Within DFT (PBEsol), pseudomorphic Ru/Ag(110) (remark: the same calculation in r2SCAN+rVV10 missed its lab check on wetting; two layers have merged into one denser, buckled layer) is found to have a film growth energy per atom for monolayer 3, referenced to the relaxed bulk metal of 0.38 eV.
pseudomorphic Cu/c-TaN(100) with a clean substrate surface was studied in RPBE (remark: the same calculation in r2SCAN+rVV10 missed its lab check on wetting; includes a change of the substrate itself; a form with a torn or sheared substrate is lower; a soft, vacancy-free slab, unlike the real crystal; the slab's layers can slide, which moves energies by 0.2 eV), where its film growth energy per atom for monolayer 3, referenced to the relaxed bulk metal equals -0.05 eV.
pseudomorphic Ti/Zr(0001) was studied in RPBE (remark: the same calculation in r2SCAN+rVV10 missed its lab check on wetting; the slab's magnetism may be an artefact; a layer relaxed to another structure in this method), where its film growth energy per atom for monolayer 3, referenced to the relaxed bulk metal equals 0.18 eV.
pseudomorphic Os/Al(110) was studied in DFT (PBEsol) (remark: the same calculation in r2SCAN+rVV10 missed its lab check on wetting; the first layer mixes with or tears the substrate; a form with a torn or sheared substrate is lower), where its film growth energy per atom for monolayer 3, referenced to the relaxed bulk metal equals 0.48 eV and its energy to add 2 monolayers together from the unstrained bulk metal, per cell with one atom in each equals 1.51 eV.
Within DFT (PBEsol), pseudomorphic W on bare cubic TaN(100) (remark: the same calculation in r2SCAN+rVV10 missed its lab check on wetting; a layer relaxed to another structure in this method; includes a change of the substrate itself; a soft, vacancy-free slab, unlike the real crystal; the slab's layers can slide, which moves energies by 0.2 eV) is found to have a film growth energy per atom for monolayer 3, referenced to the relaxed bulk metal of 0.10 eV.
Within RPBE, pseudomorphic Ni on Au(110) (remark: the same calculation in r2SCAN+rVV10 missed its lab check on wetting; two layers have merged into one denser, buckled layer) is found to have a film growth energy per atom for monolayer 3, referenced to the relaxed bulk metal of -0.11 eV.
pseudomorphic Ni/c-TaN(100) with a clean substrate surface was studied in RPBE (remark: the same calculation in r2SCAN+rVV10 missed its lab check on wetting; includes a change of the substrate itself; a soft, vacancy-free slab, unlike the real crystal; the slab's layers can slide, which moves energies by 0.2 eV), where its film growth energy per atom for monolayer 3, referenced to the relaxed bulk metal equals 0.02 eV.
Within r²SCAN+rVV10, pseudomorphic Co/Pt(110) (remark: this method missed its lab check on wetting; the slab's magnetism may be an artefact; two layers have merged into one denser, buckled layer; the reference is hcp Co, though this method puts fcc lower) is found to have a film growth energy per atom for monolayer 3, referenced to the relaxed bulk metal of -0.41 eV.
the coherent Ru/MgO(100) film-substrate system, with Ru strained to the bare substrate was studied in DFT (PBEsol) (remark: the same calculation in r2SCAN+rVV10 missed its lab check on wetting), where its film growth energy per atom for monolayer 3, referenced to the relaxed bulk metal equals 0.89 eV.
Within r²SCAN+rVV10, pseudomorphic V/c-TaN(100) with a clean substrate surface (remark: this method missed its lab check on wetting; includes a change of the substrate itself; a soft, vacancy-free slab, unlike the real crystal; the slab's layers can slide, which moves energies by 0.2 eV) is found to have a film growth energy per atom for monolayer 3, referenced to the relaxed bulk metal of -0.15 eV.
Within RPBE, pseudomorphic W/Au(110) (remark: the same calculation in r2SCAN+rVV10 missed its lab check on wetting) is found to have a film growth energy per atom for monolayer 3, referenced to the relaxed bulk metal of -0.16 eV.
pseudomorphic Al on bare cubic TaN(100) was studied in r²SCAN+rVV10 (remark: this method missed its lab check on wetting; includes a change of the substrate itself; a form with a torn or sheared substrate is lower; a soft, vacancy-free slab, unlike the real crystal; the slab's layers can slide, which moves energies by 0.2 eV), where its film growth energy per atom for monolayer 3, referenced to the relaxed bulk metal equals 0.04 eV.
Within RPBE, pseudomorphic Cu/Au(110) (remark: the same calculation in r2SCAN+rVV10 missed its lab check on wetting; two layers have merged into one denser, buckled layer) is found to have a film growth energy per atom for monolayer 3, referenced to the relaxed bulk metal of -0.06 eV.
pseudomorphic Os/c-TaN(100) with a clean substrate surface was studied in r²SCAN+rVV10 (remark: this method missed its lab check on wetting; includes a change of the substrate itself; a form with a torn or sheared substrate is lower; a soft, vacancy-free slab, unlike the real crystal; the slab's layers can slide, which moves energies by 0.2 eV), where its film growth energy per atom for monolayer 3, referenced to the relaxed bulk metal equals 0.66 eV.
Within RPBE, pseudomorphic Nb/c-TaN(100) with a clean substrate surface (remark: the same calculation in r2SCAN+rVV10 missed its lab check on wetting; includes a change of the substrate itself; a soft, vacancy-free slab, unlike the real crystal; the slab's layers can slide, which moves energies by 0.2 eV) is found to have a film growth energy per atom for monolayer 3, referenced to the relaxed bulk metal of 0.05 eV.
Within rev-vdW-DF2, pseudomorphic Os/Ag(110) (remark: the same calculation in r2SCAN+rVV10 missed its lab check on wetting; two layers have merged into one denser, buckled layer) is found to have a film growth energy per atom for monolayer 3, referenced to the relaxed bulk metal of 0.73 eV.